First-principles data

r2SCAN+rVV10 run on rhombohedral manganese bismuth selenide finished: E_f = -0.56 eV atom⁻¹
r2SCAN+rVV10 run on monoclinic ordered CdGeAs1.5P0.5 (#5) finished: E_f = -0.14 eV atom⁻¹
hybrid DFT (HSE06) run on MgZnO2 (Pna21) finished: E_f = -2.13 eV atom⁻¹
r2SCAN+rVV10 run on orthorhombic Rb2RuONBr5 (#62) finished: E_f = -1.12 eV atom⁻¹